DFT results

formula  space group  system  method  remark  highest phonon wavenumber at q = 0 (without LO–TO splitting) [cm⁻¹]
Ba2La4SO7  R3m  +4.5% biaxial strain in the (0001) plane  PET-OMAD-S+D3(BJ) (machine-learned potential)  without LO-TO splitting  453
titanium iridium ruthenium germanide (TiIrRuGe)  No. 119  with the lattice vectors of TiIrCoGe  PET-OMat-S (machine-learned potential)  without LO-TO splitting  292